At the PBEsol level, Si: silicon with 1 B, 1 P and 1 H added, and 1 Si removed, in charge state +1, structure 9fe900 shows an energy relative to the starting structure of -0.58 eV.